Calculated properties

- β-Ga2O3 (010) surface without adsorbates, reacted H2S (split into SH (on Ga) and H (on O)), 0.73 nm⁻² coverage: r2SCAN on r2SCAN+rVV10 geometries (remark: the surface is metastable, as it has a lower form; other products may be lower) vacuum-level shift upon adsorption (vs. the adsorbate-free surface) -0.32 eV
- bare Si0.5Ge0.5(100), with buckled dimers (p(2×2)), reacted O2 (split into O (on Si) and O (on Ge and Si)), coverage 0.82 per nm²: r2SCAN on r2SCAN+rVV10 geometries (remark: one random arrangement of the alloy; other products may be lower) vacuum-level shift upon adsorption (vs. the adsorbate-free surface) 0.20 eV
- hydroxylated anatase TiO2(001), with 4.7 terminal OH per nm², adsorbed product of the step O-H* + TiBr4 → O-TiBr3* + HBr, coverage 0.78 per nm²: r2SCAN on r2SCAN+rVV10 geometries (remark: the real surface's full reconstruction is left out; the product may have lower forms) vacuum-level shift upon adsorption (vs. the adsorbate-free surface) 0.45 eV
- hydroxylated monoclinic HfO2(-111) slab carrying 2.3 terminal OH groups, 2.3 bridging OH groups and 2.3 H2O molecules per square nanometer of surface, intact adsorbed Hf(NMe2)4, 0.76 nm⁻² coverage: r2SCAN on r2SCAN+rVV10 geometries (remark: at best metastable, as a reacted form is lower; a bond of the surface opens) vacuum-level shift upon adsorption (vs. the adsorbate-free surface) -0.24 eV